reaction Mo(CH2CHCH2)Cp(CO)2* + H* → MoCp(CO)2* + CH3CHCH2* on Mo(321) by harmonic transition-state theory on optB88-vdW//rev-vdW-DF2 (remark: the same calculation in rev-vdW-DF2 missed its lab check on barriers; the saddle is only one stage's, and another may be higher; the barrier may be far too high, as the path may not begin at the reactant's lowest pose; DFT didn't follow the whole path) → log10 of the backward rate constant in s⁻¹ (300 °C, per site at unit coverages) -0.6